First-principles data

crystal & space group & system & theory & formation energy [eV per atom] \\
\hline
trigonal S3SrY2 & #164 & P-3m1 ordering, 17% unlike pairs & MACE-MPA-0 (machine-learned potential) & -2.03 \\
AgPbOBr & P4/nmm & - & r2SCAN+rVV10 & -0.86 \\